DFT results

We ran transition-state theory on rev-vdW-DF2//r2SCAN+rVV10 (no better than guessing on published processes) on the initial uptake of tricarbonyl(trimethylenemethane)ruthenium after the inhibitor iodoethane (100 Pa; a full layer wherever it stays) on bare Ru(0001) vs. methylated a-SiO2 as a SiOCH model (2.8 nm⁻² Si-CH3, 1.4 nm⁻² OH) (precursor partial pressure 10 Pa) (remark: this method missed its lab check on sticking probabilities; first steps on ideal surfaces, not a film's selectivity; one patch of a glass that a learned potential made; the slab may have a lower form; this approach missed its lab check on selectivity; uptake on Ru(0001) is rough; uptake on SiOCH may be too low) and found that its base-10 logarithm of the uptake rate on Ru(0001) relative to SiOCH at 150 °C is -2.3.